DFT results

According to WC, a Ge_Ga center in Zn2Ga [I4/mmm, no. 139] (sublattice concentration 1/9) (remark: doubtful: the cells may differ in a second way, such as a distortion that only some of them made, so their differences needn't come from the stated change) has a mean density of states in a window of roughly ±0.4 eV centred on EF of 0.255 states/eV per atom.
According to WC, Ti4Mo5 [Fmmm, no. 69] has a mean density of states in a window of roughly ±0.4 eV centred on EF of 1.224 states/eV per atom.
At the r2SCAN+SOC level, Pd2AuSe3 [P-3m1] shows a mean density of states in a window of roughly ±0.4 eV centred on EF of 0.335 states/eV per atom.
At the DFT-r2SCAN level, Ir4CuNi3 [Fmm2, no. 42] shows a mean density of states in a window of roughly ±0.4 eV centred on EF of 1.226 states/eV per atom and a mixing enthalpy with respect to Pmmn IrNi and Pmmn IrCu of 7.053 meV/atom.
According to BEEF-vdW, vanadium incorporated on the Mn sublattice in TiNbMnRu [P4mm, no. 99] (sublattice concentration 1/8) has a mean density of states in a window of roughly ±0.4 eV centred on EF of 0.508 states/eV per atom.
At the HSEsol+SOC level, Zr4InC2Se [P-6m2, no. 187] shows a mean density of states in a window of roughly ±0.4 eV centred on EF of 0.189 states/eV per atom.
At the DFT-PBEsol level, ordered CaGa2Sn0.25Ge0.75 [I4/mmm, no. 139] shows a mean density of states in a window of roughly ±0.4 eV centred on EF of 0.423 states/eV per atom.
At the BEEF-vdW level, a V_Ti× center (next to 12 Ti) in Ti3Cu [P4/mmm, no. 123] (32-atom simulation cell) (remark: doubtful: the average over energy may be far from the value at the Fermi level itself, and can even change the other way) shows a mean density of states in a window of roughly ±0.4 eV centred on EF of 1.191 states/eV per atom.
According to r2SCAN+SOC, an In_Sn center in Cu2Sn [P4/nmm, no. 129] (sublattice concentration 1/8) has a mean density of states in a window of roughly ±0.4 eV centred on EF of 0.306 states/eV per atom.
According to DFT (LDA), HgP2 [P-3m1, no. 164] has a mean density of states in a window of roughly ±0.4 eV centred on EF of 0.063 states/eV per atom.
According to HSEsol, InGaSn2 [P4/mmm] (remark: doubtful: the k-mesh, or the interpolation on it, may be too coarse) has a mean density of states in a window of roughly ±0.4 eV centred on EF of 0.350 states/eV per atom.
At the HSE03 level, SrPd3Si [C2/m, no. 12] shows a mean density of states in a window of roughly ±0.4 eV centred on EF of 0.332 states/eV per atom.
At the r2SCAN+rVV10 level, pyrite-type FeTe2 [Pa-3] shows a mean density of states in a window of roughly ±0.4 eV centred on EF of 0.970 states/eV per atom.
According to DFT (LDA), a neutral Se-on-Pd antisite in Pd2Se3 [R-3c] (30-atom cell) has a mean density of states in a window of roughly ±0.4 eV centred on EF of 0.517 states/eV per atom.
At the r2SCAN-L level, quaternary Heusler CrFeCoGa (remark: doubtful) shows a mean density of states in a window of roughly ±0.4 eV centred on EF of 0.651 states/eV per atom, a spin polarization near the Fermi level of 64.27 % and a maximum local spin moment of 2.215 μ_B.
According to DFT-r2SCAN, a Hf_Ru center in SrRuO3 [I4/mcm, no. 140] (sublattice concentration 1/8) has a mean density of states in a window of roughly ±0.4 eV centred on EF of 0.248 states/eV per atom, a spin polarization near the Fermi level of -85.97 %, a total spin magnetic moment of the cell of 14 μ_B and a maximum local spin moment of 1.351 μ_B.